Calculated properties

the reaction SbH2(NH2)(g) + e⁻ → SbH(NH2)⁺(g) + H⁻(g) + e⁻ was studied in B2GP-PLYP-D3(BJ)//ωB97X-D3(BJ) (remark: not checked against measurements), where its thermochemical threshold energy at 0 K equals 9.27 eV.
Within HSE06//r2SCAN+rVV10, the reaction O(surface) + 1/2 S2(g) → S(surface) + 1/2 O2(g) on previously adsorbate-free (-111) face of monoclinic-phase ZrO2 in which 0.8 oxygen atoms per nm² have been exchanged for sulfur (1.33 nm² surface cell) (remark: not checked against measurements) is found to have a mean reaction energy (from zero up to this coverage) of 1.12 eV.
Within PBEsol ΔSCF on r2SCAN+rVV10 geometries, a C atom (bonded to 3 H and N; one of 6 alike) of intact adsorbed ZrCp(NMe2)3 on pristine Mo(110) (adsorbed at an areal density of 0.89/nm²) (remark: not checked against measurements) is found to have a core-level C 1s binding-energy shift (relative to C bonded to 3 H and N in gaseous ZrCp(NMe2)3, after adding the adsorbate-free surface's work function) of -0.37 eV.
Within PBE0-D3(BJ)/SMD//B3LYP-D4 with no outer waters, the aqueous conversion of [MoOF(OH)4]²⁻ (distorted octahedral, doublet) to [MoO2F(OH)2]²⁻ (trigonal bipyramidal, doublet) (reaction balanced with liquid water) (remark: not checked against measurements) is found to have a standard Gibbs energy change at 25 °C of -7.9 kJ/mol.
the addition reaction MoO2I2 + NH3 → Mo(NH2O)(OH)I2 in the gas phase was studied in ωB97X-D3(BJ), where its transition-state entropy at 298 K and 1 bar (relative to the separated reactants, triplet path, step 2 of 2) equals -142.6 J/(mol K) and its zero-point contribution to the transition-state enthalpy (relative to the separated reactants, triplet path, step 2 of 2) equals 5.5 kJ/mol.
Within HSE06, a vacancy on the N sublattice in sinoite (disilicon dinitride oxide) (charge 0, spin 1/2, about C1 symmetry, nucleus: Si with 1 O at 1.62 Å and 3 N at 1.72 to 1.73 Å, 3.04 Å from the atom with the most spin) (remark: a lower, rearranged state exists; the state is in doubt; the isotropic part lacks core polarization) is found to have an isotropic ²⁹Si hyperfine coupling a of -27.0 MHz and an axial ²⁹Si hyperfine coupling b (A∥ = a + 2b) of -1.83 MHz.
Within rev-vdW-DF2, the dissociation step *Al(CH3)2Cl → *Al(CH3)Cl + *CH3 on the (110) facet of NiAl terminated by both Al and Ni (remark: this method puts whole depositions too far uphill) is found to have a reaction energy (each species adsorbed separately) of 0.03 eV.
Interstitial C next to interstitial H in diamond cubic Si (Fd-3m) (charge 0, C1 symmetry, local vibrational mode: the 4th highest of 7) was studied in r²SCAN, where its harmonic wavenumber equals 823 cm-1, its harmonic wavenumber (¹³C in place of ¹²C at the defect's C) equals 800 cm-1 and its harmonic wavenumber (³⁰Si in place of ²⁸Si at a Si 1.83 Å from the defect's C) equals 819 cm-1.